Formula	Symmetry	System	Method	Result
Mo2SeTe3	P-3m1	P-3m1 order with 5% unlike pairs	HSE06@PBE	calculated bandgap 0.64 eV
ordered Ga0.125Al0.875P	Pm, monoclinic	+2% [010] uniaxial strain, lateral dimensions fixed	GGA-PBEsol	static k value 11.0
BiSbSe3	-	two-dimensional structure, +2% in-plane biaxial strain	GGA-PBE	E_vac − E_CBM 5.32 eV
PbMgS2	R3m, rhombohedral	pressure: 4 GPa	TPSS	calculated direct gap Eg,dir 1.634 eV